Simulation summary

HSE06 at r2SCAN's lattice run on InGaZnO4 (IGZO) (space group P2/m), (O_i–Si_Ga) defect complex, Ga and Zn ordered in rows, charge +1, C1 but nearly Cs symmetry, local vibrational mode: the 3rd highest of 4 (remark: its lab check passed, but had no case like this) finished: harmonic frequency ω = 801 cm⁻¹
transition-state theory on optB88-vdW//r2SCAN+rVV10 run on methylated amorphous SiO2 with 2.8 Si-CH3/nm² and 1.4 OH/nm² (model of SiOCH), reaction [C4H9O3P]H* + Ru(EtCp)2 → [C4H9O3P]Ru(EtCp)* + EtCpH (Ru(EtCp)2 = bis(ethylcyclopentadienyl)ruthenium) at a full inhibitor layer of butylphosphonic acid (bound by BuPO3H2 + OH* → PC4H10O3* + H2O; 0.7 per nm²), 1.45 nm² surface unit cell, gas-phase pressure of 10 Pa (remark: not checked against measurements; one patch of a glass that a learned potential made; the slab may have a lower form; with estimated vibrations) finished: Ea(from adsorbed state, 250 °C) in the Arrhenius rate law = 1.79 eV, base-10 logarithm of the unimolecular rate constant from the adsorbed state in s⁻¹ at 250 °C = -4.0, log10 of the reverse rate constant in s⁻¹ at 250 °C = 5.1, kB T² d ln k_des/dT for the gaseous product at 250 °C = 1.38 eV, log10 of the rate coefficient for desorption of the gaseous product in s⁻¹ at 250 °C = 6.0, log10 of the reactive sticking probability at 250 °C = -12.2
PBEsol ΔSCF on r2SCAN geometries run on (010)-oriented monoclinic ZrO2 between two (001)-oriented TiN electrodes with O added at an areal density of 5.5 nm⁻², Zr atom (bonded to 8 O at 2.07 to 2.50 Å; 4.0 Å from the defect's centre; 3.1 Å into the monoclinic ZrO2(010) from the electrode's outer plane) at C on O's site (0.8 Å outside the electrode's outer plane) in a stack (remark: atoms' shifts narrowly missed their lab check; one small model of the interface; includes a wider rearrangement of the stack; atoms move off their sites; a final state screened by an electron from the metal, up to 1 eV under the poorly screened one; the shift's zero is unsure by a few tenths of an eV) finished: binding-energy shift of the Zr 3d photoelectron line from its mean position in defect-free m-ZrO2(010) at 3–5.5 Å from the metal = 0.17 eV, Zr 3d initial-state BE shift relative to the average for atoms between 3 and 5.5 Å from the metal in pristine monoclinic ZrO2(010) = 0.46 eV, final-state contribution to the Zr 3d core-level shift relative to the average line 3 to 5.5 Å from the metal in defect-free monoclinic ZrO2(010) = -0.29 eV
r2SCAN meta-GGA run on Mo (molybdenum) (space group Im-3m), freestanding 1.12-nm-thick (110)-oriented thin film, slab of 5 atomic layers, ordered H adlayer (7.1 atoms/nm²) on the top surface finished: geometry-optimised interlayer separation (layers 1 and 2 from the top) = 2.159 angstrom, geometry-optimised interlayer separation (layers 2 and 3 from the top) = 2.241 angstrom, geometry-optimised interlayer separation (layers 3 and 4 from the top) = 2.246 angstrom